Simulation summary

* potassium hexabromoselenate (P4/mnc): r²SCAN+rVV10 magnetic moment 0.00 μ_B/atom
* CsB2F7 (P1): r²SCAN0 magnetic moment 0.00 μ_B/atom
* TiSb2S5 (C2/m): vdW-DF-cx magnetic moment 0.00 μ_B/atom
* SbAsF8 (P1): r²SCAN+D3 magnetic moment 0.00 μ_B/atom
* KAu2Bi (P63/mmc): r2SCAN meta-GGA magnetic moment 0.00 μ_B/atom
* Zr2Ga (I4/mcm): r2SCAN meta-GGA magnetic moment 0.00 μ_B/atom
* Bi4Pt3Se3 (P31m): r²SCAN+rVV10 magnetic moment 0.00 μ_B/atom
* LiBC3 (Pmma): r2SCAN meta-GGA magnetic moment 0.00 μ_B/atom
* SrCa3S4 (Pm-3m): HSEsol magnetic moment 0.00 μ_B/atom
* cesium magnesium tribromide (Pm-3m): r²SCAN+rVV10 magnetic moment 0.00 μ_B/atom
* Sc4Co2Cd2In3 (P2/m): r2SCAN meta-GGA (remark: the magnetic order is undecided) magnetic moment 0.00 μ_B/atom
* TlInSe2 (I-4m2): HSEsol magnetic moment 0.00 μ_B/atom
* CaCo4Be2B2 (P-4): r2SCAN meta-GGA magnetic moment 0.00 μ_B/atom
* MgCdPN3 (P21): HSEsol magnetic moment 0.00 μ_B/atom
* Dion–Jacobson CsLaTa2O7: r²SCAN+rVV10 magnetic moment 0.00 μ_B/atom
* La2HfO4Cl2 (I4/mmm): HSE06 hybrid DFT magnetic moment 0.00 μ_B/atom